First-principles data

crystal  system  method  remark  d(H–Cl) at the TS (bond formed) [Å]  d(B–O) at the TS (bond formed) [Å]  R(O-H) in the transition-state geometry, bond broken [Å]  R(B-Cl) in the transition-state geometry, bond broken [Å]  lower bound on the imaginary frequency of the transition state [cm-1]
amorphous SiO2 with 4.1 OH per nm²  reaction O-H* + (O)2BCl* → (O)3B* + HCl (later ligand exchange; following O-H* + BCl3 → O-BCl2* + HCl and then O-H* + O-BCl2* → (O)2BCl* + HCl; the grafted B is bonded to two O of the surface), 1.45 nm² cell  r²SCAN+rVV10  one patch of a glass that a learned potential made  1.62  1.51  1.17  2.52  760